Formula; System; Functional; Remark; Change in transition-state energy from the clean surface, with both energies relative to the gas [eV]
reaction Ru(dmbd)(CO)3* → Ru(CO)3* + dmbd* on Ru(0001) precovered with 0.6 dmbd per nm²; 1.59 nm² cell, dmbd: 2,3-dimethylbutadiene; RPBE//rev-vdW-DF2; "the clean surface's value is doubtful; DFT didn't follow the whole path"; 0.20
the reaction MoF6* + H* → MoF5* + HF* on Mo(321) precovered with 10.8 H per nm²; 1.11 nm² cell; r2SCAN+rVV10//rev-vdW-DF2; "the same calculation in rev-vdW-DF2 missed its lab check on clean surfaces' barriers; the barrier may be too low, as DFT didn't follow the whole path; only an estimate, as no saddle converged; the clean surface's value is doubtful"; 2.18
reaction IrF* → Ir* + F* on Ir(211) precovered with 7.3 CO per nm²; A = 1.09 nm²; optB88-vdW//rev-vdW-DF2; "the same calculation in rev-vdW-DF2 missed its lab check on clean surfaces' barriers; the layer has a lower arrangement that the search missed"; 0.47
elementary step RhCl(PF3)2* + H* ⟶ Rh(PF3)2* + HCl* on H-precovered Rh(111) at 12.7 H per nm²; A = 1.57 nm²; r2SCAN+rVV10//rev-vdW-DF2; "the same calculation in rev-vdW-DF2 missed its lab check on clean surfaces' barriers; the slab's lower magnetic state isn't used; the clean surface's cell may differ in width; the clean surface's value is doubtful"; 0.31
dissociation of adsorbed SiH3N(CH3)2 into adsorbed SiH2N(CH3)2 and H on CH2CHCH2-precovered Ni/Si-terminated NiSi(111) (1.7 CH2CHCH2/nm²); A = 1.16 nm²; rev-vdW-DF2; "this method missed its lab check on clean surfaces' barriers; it binds differently on the clean surface; the clean surface's value is doubtful"; 0.26
reaction SiI* + H* → HI* + Si* on Si-terminated tetragonal MoSi2(112) precovered with 7.3 Si per nm²; A = 1.24 nm²; optB88-vdW//rev-vdW-DF2; "the same calculation in rev-vdW-DF2 missed its lab check on clean surfaces' barriers; the search may have missed a lower arrangement of the layer; only an estimate, as no saddle converged; the clean surface's value is doubtful"; 1.49
fragmentation of surface-bound Al(C2H5)3 into Al(C2H5)2 and C2H5 adsorbates on Al-terminated θ-CuAl2(001) after preadsorption of 4.1 × 10¹⁴ C2H5/cm²; A = 1.46 nm²; rev-vdW-DF2; "this method missed its lab check on clean surfaces' barriers; the layer rearranges into a higher form than its reference, and a lower one may exist; getting through the layer probably has a higher barrier; it binds differently on the clean surface"; 0.64
reaction AlH3(N(CH3)3)* → AlH3* + N(CH3)3* on Al/Ni-terminated NiAl(110) precovered with 2.4 acac per nm²; 1.64 nm² cell, acac: acetylacetonate; RPBE//rev-vdW-DF2; "the clean surface's cell may differ in width; the clean surface's value is doubtful"; 0.63
reaction SiH2I2* → SiHI2* + H* on Si-terminated CoSi2(111) precovered with 4.0 (Cp) per nm²; A = 1.49 nm²; optB88-vdW//rev-vdW-DF2; "the same calculation in rev-vdW-DF2 missed its lab check on clean surfaces' barriers; the clean surface's cell may differ in width; the clean surface's value is doubtful"; 0.56